Simulation summary

| Compound | Symmetry | Case | Method | Result |
|---|---|---|---|---|
| LiBaAs | P-6m2, No. 187 | - | GW (G0W0@HSE06) | calculated largest gap near E$_{F}$ 1.435 eV; calculated electronic gap between occupied and empty levels 1.435 eV |
| Nb$_{3}$Al$_{2}$C | P4$_{1}$32, No. 213 | Zn$_{\mathrm{Al}}$ defect, 1 in 8 | r²SCAN | lattice parameter a 7.089 Å; mean dopant-site bond length (CN = 12) 2.873 Å; ΔV$_{atom}$/V$_{atom}$ -0.254 % |
| ZrTi$_{3}$Ge$_{3}$Si$_{5}$ | P2, No. 3 | In$_{\mathrm{Ge}}$ defect (next to 2 Ge, 3 Si, 3 Ti and 2 Zr), 1 in 9 | HSE06 | electronic DOS in a window of about ±0.4 eV centered on the Fermi energy 0.308 states/eV per atom |
| Cs$_{2}$MgMnCl$_{6}$ | I4/mmm, No. 139 | Br$_{\mathrm{Cl}}$ defect, 1 in 18 | HSE06 | calculated largest gap near E$_{F}$ 4.561 eV; calculated electronic gap between occupied and empty levels 4.561 eV; total spin magnetic moment of the cell 15 Bohr magnetons; maximum local spin moment 4.650 Bohr magnetons |
| Ru$_{2}$RhAl$_{3}$ | P-3m1, No. 164 | - | HSE06 | electronic DOS in a window of about ±0.2 eV centered on the Fermi energy 0.280 states/eV per atom |
| (010) Cd$_{3}$Se$_{2}$Te surface | Cc, No. 9 | 7.6 Å film | vdW-DF-cx | ionisation energy 5.62 eV |
| Y$_{3}$Zn$_{2}$Ga$_{4}$ | C2/m, No. 12 | In$_{\mathrm{Ga}}$ defect (next to 2 Ga and 1 Zn), 1 in 12 | TASK | electronic DOS in a window of about ±0.4 eV centered on the Fermi energy 0.364 states/eV per atom |
| (110) Mg$_{4}$Au$_{3}$Ga surface | P4/mmm, No. 123 | 4.6 Å film | r²SCAN | electronic DOS in a window of about ±0.2 eV centered on the Fermi energy 0.350 states/eV per atom |
| Ti$_{4}$In$_{5}$AgAl$_{6}$ | Fmmm, No. 69 | - | MACE-MPA-0 (machine-learned potential) | V/N 17.8 Å³/atom |
| (11-20) CaZnPH surface | R-3m, No. 166 | 4.0 Å film | HSE06 | conduction band minimum below the vacuum level 2.14 eV |
| MgLa2 | P4/mmm | - | r²SCAN | electronic DOS in a window of about ±0.2 eV centered on the Fermi energy 1.199 states/eV per atom |
| SnGe | Cm | neutral Li interstitial, 36-atom cell, Sn-rich | r²SCAN | formation enthalpy -0.29 eV |